DFT results

| formula | space group | system | theory | calculated band gap [eV] |
|---|---|---|---|---|
| ordered Ge0.5Si0.5C | P-6m2, hexagonal | -0.5% uniaxial strain along [11-20] | M11 | 6.50 |